DFT results

Crystal; Space group; Case; measured; Theory; Remark; Formation energy per atom [eV/atom]
Zr2CN; Fmmm; -; -; PBE; -; -1.5
Al4CuNiIr2; Cmmm; -; -; PBEsol; -; -0.7
WCrB4; P-6m2; -; -; PBE; -; -0.4
MgSrCl4; P4/mmm; -; -; PET-MAD-S 1.6 (machine-learned potential); -; -2.3
LuScFe2O6; P1; -; -; PBE+U; -; -2.9
GaAlSc8N10; R-3m; -; -; PET-OMAD-S (machine-learned potential); -; -1.8
SrCaHf2O6; P4/mmm; -; -; PBEsol; -; -3.4
BiPSeTe2; -; sheet; -; MACE-MPA-0 (machine-learned potential); -; 0.0
ordered In0.75Ga0.25P; P3m1; -; -; PBE+D3(BJ); doubtful: it includes the strain energy of another functional's geometry; -0.2
Ni2InGe; Fm-3m; -; -; PET-OMat-S (machine-learned potential); -; 0.0
NiCoPBr; P3m1; -; -; LDA; doubtful: it includes the strain energy of another functional's geometry; 0.0
HgAgAsS3; Cc; -; -; AM05; doubtful: it includes the strain energy of another functional's geometry; -0.1
ordered TlCl0.5I0.5; Amm2; -; -; PBEsol; -; -0.8
GeInSbTe4; I-4m2; -; -; PBE; -; -0.1
zinc-blende VN; F-43m; -; VN (Fm-3m): formation enthalpy -217.2 kJ/mol (298 K); TPSS; -; -0.8
ordered Hf0.8Ti0.2C; R-3m; -; -; SevenNet-l3i5 (machine-learned potential); -; -1.0
Ga3SbAs2; P3m1; -; -; PBEsol; -; -0.2
NbCu3O4; P-43m; -; -; PBEsol; -; -0.9
Cd2LaGe2; P-3m1; -; -; LAK; doubtful: it includes the strain energy of another functional's geometry; -0.3
NbLaO4; P2_1/c; -; -; PBE; -; -3.1
Ga3B2P3Sb2; R3m; -; -; r2SCAN; doubtful: it includes the strain energy of another functional's geometry; 0.0
SnSi11; Cm; -; -; PBE; -; 0.1
ZnCu2; I4/mmm; -; -; r2SCAN; -; -0.1
ordered Al0.2Sc0.8N; I4/m; -; -; PET-OMat-S (machine-learned potential); -; -1.8
TlSbTe2; R-3m; -; -; TPSS; doubtful: it includes the strain energy of another functional's geometry; -0.2
RuH3; R-3c; -; -; PBEsol; doubtful: it includes the strain energy of another functional's geometry; 0.2
InMg2PO2; I4/mmm; -; -; LDA; doubtful: it includes the strain energy of another functional's geometry; -1.6
GeHf3O8; Cmmm; -; -; PW91; doubtful: it includes the strain energy of another functional's geometry; -3.0
CaCdCo2Al8; Cmmm; -; -; PBE; -; -0.3
CoPd3GeSi3; Pm; -; -; WC; doubtful: it includes the strain energy of another functional's geometry; -0.5
VWO4; P2_1/c; -; -; LAK; doubtful: it includes the strain energy of another functional's geometry; -2.5
Pd3In2Ge; R-3m; -; -; PBEsol; doubtful: it includes the strain energy of another functional's geometry; -0.4